Calculated properties

With r2SCAN+rVV10, we obtain for RbHoS₂ in R-3m, #166 a basal-plane hole effective mass of 0.61 mₑ and a mh* along c of 4.4 mₑ.
With DFT-r2SCAN, we obtain for Rb₆Ge₂O₇ in P2₁/c, #14 a hole effective mass at 4° from the c axis of 4.2 mₑ, a hole effective mass along b of 4.2 mₑ and a mh* (4° from a*) of 16 mₑ.
Calculations on C16H12N2S3 in P-1 with r2SCAN+rVV10 yield a hole eff. mass (8° from [1−10]) of 4.8 mₑ and a hole eff. mass (21° from [110]) of 11 mₑ.
With r2SCAN+rVV10, we obtain for SiCl₃F in Pnma, #62 a hole effective mass along b of 3.5 mₑ, a mh* along c of 7.6 mₑ and an a-axis hole mass mh,a of 24 mₑ.
With r2SCAN+U, we obtain for CsUI₆ in R-3, #148 a basal-plane hole effective mass of 7.0 mₑ and a mh* along c of 7.0 mₑ.
Calculations on CaZnPBr in R-3m, #166 with r2SCAN+rVV10 yield a basal-plane hole effective mass of 0.53 mₑ.
Calculations on CsSCN in Pnma, #62 with r2SCAN+rVV10 yield an a-axis hole mass mh,a of 2.0 mₑ and a mh* along c of 8.2 mₑ.
Calculations on La₂ZnSnS₅ in Cmc2₁, #36 with DFT-r2SCAN yield a mh* along c of 0.85 mₑ, an a-axis hole mass mh,a of 1.1 mₑ and a hole effective mass along b of 1.2 mₑ.
Calculations on C₁₅H₁₂FN₃O₂ in P-1, #2 with r2SCAN+rVV10 yield an effective hole mass along a direction 5° from the a axis of 5.0 mₑ and a hole effective mass along b of 34 mₑ.
Calculations on K₃TlIn₂Br₆ in C2/m, #12 with r2SCAN+rVV10 yield a hole effective mass at 25° from the c axis of 2.8 mₑ, a hole eff. mass (12° from [101]) of 7.2 mₑ and a hole effective mass along b of 8.2 mₑ.
With DFT-r2SCAN, we obtain for RuTa₂(P₂O₇)₃ in P2₁/c, #14 a hole effective mass along b of 11 mₑ.
With r2SCAN+rVV10, we obtain for C₃H₆ClN₃O₄ in Cmc2₁, #36 an a-axis hole mass mh,a of 2.4 mₑ and a mh* along c of 43 mₑ.
With r2SCAN+rVV10, we obtain for Rb₃CeNp₂S₆ in C2/m, #12 an a-axis hole mass mh,a of 8.6 mₑ and a hole effective mass along b of 20 mₑ.
Calculations on KNa₂CrH₆ in P2₁/c, #14 with DFT-r2SCAN yield a hole effective mass along b of 25 mₑ.
Calculations on C13H20Br2O5 in P1 with r2SCAN+rVV10 yield a mh* (20° from a*) of 9.4 mₑ, a hole eff. mass (15° from [11−1]) of 13 mₑ and a hole eff. mass (16° from [011]) of 45 mₑ.
With r2SCAN+rVV10, we obtain for K₂SrCdBi₂ in Pmc2₁, #26 a mh* along c of 0.30 mₑ, an a-axis hole mass mh,a of 0.40 mₑ and a hole effective mass along b of 2.4 mₑ.
Calculations on Sr₅P₄ in Cmce, #64 with r2SCAN+rVV10 yield a mh* along c of 0.48 mₑ, a hole effective mass along b of 0.81 mₑ and an a-axis hole mass mh,a of 16 mₑ.
With r2SCAN+rVV10, we obtain for RbMg₄AsP₂ in P4/mmm, #123 a basal-plane hole effective mass of 1.3 mₑ and a mh* along c of 0.72 mₑ.
With DFT-r2SCAN, we obtain for Li3OsCl8 in C222 an a-axis hole mass mh,a of 1.3 mₑ and a mh* along c of 19 mₑ.
With r2SCAN+rVV10, we obtain for Cs₂MgBr₃Cl in Immm, #71 a hole effective mass along b of 4.2 mₑ, an a-axis hole mass mh,a of 12 mₑ and a mh* along c of 15 mₑ.
Calculations on Ba3Fe2Ta6O21 in C2/c with r2SCAN+U yield a hole effective mass along b of 2.2 mₑ, an effective hole mass along a direction 2° from the a axis of 5.0 mₑ and a valence-band hole effective mass at an angle of 2° to the reciprocal axis c* of 19 mₑ.
With DFT-r2SCAN, we obtain for Rb₂CaBe₂S₄ in C2/m, #12 a hole effective mass along b of 0.39 mₑ, a mh* (2° from a*) of 10 mₑ and a hole effective mass at 2° from the c axis of 39 mₑ.
Calculations on Mn₃FeNb₈O₂₄ in P2, #3 with r2SCAN+U yield an a-axis hole mass mh,a of 34 mₑ.
Calculations on ordered Na₂AgAs₀.₅P₀.₅ in Amm2, #38 with DFT-r2SCAN yield an a-axis hole mass mh,a of 0.35 mₑ, a hole effective mass along b of 0.89 mₑ and a mh* along c of 1.4 mₑ.